PBEsol+D3(BJ) predicts that wurtzite BeO (space group P63mc) has a computed VBM–CBM gap of 7.65 eV. Experimentally, BeO (P63mc) has a band gap of 10.6 eV.